First-principles data

With r²SCAN, we obtain for a Ga dangling bond (backed by three N) with added F near the interface of Al2SiO5 on GaN(0001) (0.8 Å into the GaN from interface 1, the Ga face, (0001), of GaN against Al2SiO5) (remark: one site in one model; the site was built around H, so may be tight; a lower structure may be missing; the passivant also bonds to other atoms; not checked against measurements) a binding energy (positive if bound) relative to interstitial F 5.1 Å into the GaN (Fermi level at the VBM of GaN) of 2.63 eV, a binding energy (positive if bound) relative to interstitial F 5.1 Å into the GaN (Fermi level at mid-gap of GaN) of 3.60 eV and a binding energy (positive if bound) relative to interstitial F 5.1 Å into the GaN (Fermi level at the CBM of GaN) of 3.47 eV.
With HSE, we obtain for an N dangling bond (backed by three Ga) with added F near the interface of Al2O3 on GaN(0001) (1.3 Å into the GaN from interface 2, the N face, (000-1), of GaN against Al2O3) (remark: one site in one model; the site was built around H, so may be tight; a lower structure may be missing; not checked against measurements) a binding energy (positive if bound) relative to interstitial F 5.1 Å into the GaN (Fermi level at the VBM of GaN) of 2.13 eV.